Computed values

crystal & theory & remark & Allen-Feldman thermal conductivity at 300 K [W/(m K)] & thermal diffusivity at 300 K [mm²/s] \\
\hline
amorphous (SiO2)0.54(B2O3)0.241(Al2O3)0.219 & r2SCAN+rVV10 & a learned potential made the glass; this method failed its lab check; its conductivities tend to be low & 0.808 & 0.440 \\
amorphous GeTe4 & r2SCAN+rVV10 & a learned potential made the glass; this method failed its lab check; its conductivities tend to be low & 0.124 & 0.110 \\
amorphous Ge8Sb26S66 (at.%) & r2SCAN+rVV10 & a learned potential made the glass; this method failed its lab check; its conductivities tend to be low & 0.181 & 0.132 \\
amorphous As38Te62 & r2SCAN+rVV10 & a learned potential made the glass; this method failed its lab check; its conductivities tend to be low & 0.138 & 0.113 \\
amorphous Si93Al7 oxynitride with 35% N & r2SCAN+rVV10 & a learned potential made the glass; this method failed its lab check; its conductivities tend to be low & 1.05 & 0.566 \\
amorphous Ge5Sb39Se56 (at.%) & r2SCAN+rVV10 & a learned potential made the glass; this method failed its lab check; its conductivities tend to be low & 0.165 & 0.127 \\
amorphous (Al2O3)0.64(Y2O3)0.36 & r2SCAN+rVV10 & a learned potential made the glass; this method failed its lab check; its conductivities tend to be low & 1.03 & 0.435 \\
amorphous (In2O3)0.438(MgO)0.462(Al2O3)0.1 & r2SCAN+rVV10 & a learned potential made the glass; this method failed its lab check; its conductivities tend to be low & 0.810 & 0.322 \\
amorphous Si90Y10 oxynitride with 63% N & r2SCAN+rVV10 & a learned potential made the glass; this method failed its lab check; its conductivities tend to be low & 1.04 & 0.534 \\
amorphous Ge26Te36Se38 (at.%) & r2SCAN+rVV10 & a learned potential made the glass; this method failed its lab check; its conductivities tend to be low & 0.127 & 0.106 \\
amorphous (SiO2)0.58(MgO)0.42 & r2SCAN+rVV10 & a learned potential made the glass; this method failed its lab check; its conductivities tend to be low & 1.06 & 0.498 \\
amorphous (Al2O3)0.292(La2O3)0.246(HfO2)0.462 & r2SCAN+rVV10 & a learned potential made the glass; this method failed its lab check; its conductivities tend to be low & 0.769 & 0.334 \\
amorphous (TiO2)0.773(Al2O3)0.147(La2O3)0.08 & r2SCAN+rVV10 & a learned potential made the glass; this method failed its lab check; its conductivities tend to be low & 1.10 & 0.433 \\
amorphous Ta50Bi34Ti16 oxide & r2SCAN+rVV10 & a learned potential made the glass; this method failed its lab check; its conductivities tend to be low & 0.657 & 0.292 \\
amorphous (SiO2)0.864(Na2O)0.136 & r2SCAN+rVV10 & a learned potential made the glass; the cells have voids; this method failed its lab check; its conductivities tend to be low & 0.876 & 0.486 \\
amorphous La71Ti15Y14 oxide & r2SCAN+rVV10 & a learned potential made the glass; this method failed its lab check; its conductivities tend to be low & 0.761 & 0.353 \\